First-principles data

Compound, Symmetry, System, Method, Remark, Result
ZrMoN2, "P-3m1, #164", "P-3m1 ordered phase, 8% dissimilar pairs", PET-OMAD-S (machine-learned potential), -, transverse speed of sound in a polycrystal 4.138 km/s; elastic Debye temperature 619.5 K
Pb2HfTiO6, "P4/mmm, #123", -, MACE-MPA-0 (machine-learned potential), without LO-TO splitting, highest zone-center phonon 753 cm-1
PtFeF4, "I4/mcm, #140", -, PBE+U, -, formation energy -1.80 eV/atom
MoRu, P-6m2, -3.6% biaxial strain in the (0001) plane, PBEsol, -, "density of states within about 0.2 eV of the Fermi level 0.757 states/eV per atom; mean Fermi velocity 6.065 10⁵ m/s; energy relative to the unstrained cell 83.20 meV/atom; mean in-plane stress, positive in tension -27.64 GPa"